Compound	Case	Functional	Remark	Result
AlN(0001) surface with three F atoms per four surface Al atoms	surface Al atom (bonded to 3 N and F; 1.8 Å below the adsorbate-free surface's top heavy atom; one of 2 alike) beside intact adsorbed SiH4, surface concentration Γ = 1.00 nm⁻²	r2SCAN on r2SCAN+rVV10 geometries	the slab has an unscreened polarization field; a bond of the surface opens	Bader charge of Al (ground state) 2.42 e; Bader charge of Al (with the core hole, counting its charge) 2.68 e; range of the initial-state Al 2p3/2 shifts over the like atoms (highest less lowest) 0.22 eV
α-aluminum oxide	C(O)-Si(Al) pair, charge -3, atom: Al with 5 O at 1.77 to 2.22 Å and 1 C at 1.89 Å, 1.9 Å from the defect	r2SCAN	-	Bader charge of Al (ground state) 2.47 e; change in the Bader charge of Al (from the perfect crystal) -0.04 e